1. bare W(110) surface, reaction [C5H7O2]* + HfCp2Cl2 → Cl* + [C5H7O2]Hf(C5H5)2Cl* (HfCp2Cl2 = dichlorobis(cyclopentadienyl)hafnium) at a full inhibitor layer of acetylacetone (enol) (bound by Hacac → C5H7O2* + ½ H2; 2.7 per nm²), surface cell area 1.48 nm²: r²SCAN+rVV10 (remark: an unconfirmed saddle) Bader charge of the reacting W atom at the transition state 0.12 e, Bader charge of the reacting O atom at the transition state -1.23 e, Bader charge of the reacting Hf atom at the transition state 2.27 e, Bader charge of the reacting Cl atom at the transition state -0.69 e